Calculated properties

## orthorhombic calcium tin oxide, (100) face
r²SCAN results
surface formation energy: 1.44 J m⁻²

## Sc8Ti9TaB36 [R-3m], (10-14) face
r²SCAN results
surface formation energy: 3.45 J m⁻²

## Cu2HgSiTe3Se [Cm], (010) face
r²SCAN+rVV10 results
surface formation energy: 0.60 J m⁻²

## PrPd3S4 [Pm-3n], (211) surface
RPBE results
surface formation energy: 0.50 J m⁻²